Calculated properties

interstitial hydrogen close to the interface of o-HfO2(100) with amorphous Al2O3, 1.5 Å into the orthorhombic HfO2 from interface 1, bonded to 1 Hf + 1 O at charge +1, bonded to 2 Hf at charge -1 | DFT-HSE06 (remark: one site in one model; this method missed its lab check) | defect charge transition energy (+1/-1) above the valence band edge of orthorhombic HfO2 4.03 eV | ε(+1/-1) below the CBM of orthorhombic HfO2 2.00 eV | thermodynamic charge-state transition energy (+1/-1) measured from the valence band top of amorphous Al2O3 3.71 eV | Ec − E(+1/-1), amorphous Al2O3 1.73 eV
O vacancy near the o-HfO2(100)/a-SiO2 interface, at a depth of 3.0 Å in amorphous SiO2 from interface 1, 2-fold coordinated by Si | HISS (remark: one site in one model; a metastable level in HSE06; the same calculation in HSE06 missed its lab check) | defect charge transition energy (+2/+1) above the valence band edge of orthorhombic HfO2 3.40 eV | defect charge transition energy (+1/0) above the valence band edge of orthorhombic HfO2 2.44 eV